{"formula": "Ta2Si (ditantalum silicide)", "sg": "I4/mcm", "case": "(1 0 1) face, 3.9 Å slab", "xc": "PBE", "electron work function [eV]": 4.24}
{"formula": "Mg2SiGeO6", "sg": "Cm", "xc": "SevenNet-0 (machine-learned potential)", "ΔEf [eV/atom]": -2.48}
{"formula": "Ni2InBi (1 0 0) surface", "sg": "Pmn21", "case": "8.1 Å slab", "xc": "PW91", "electron work function [eV]": 4.08}
{"formula": "L10 NiPt", "sg": "P4/mmm", "xc": "PBE", "V/N [A^3/atom]": 13.4}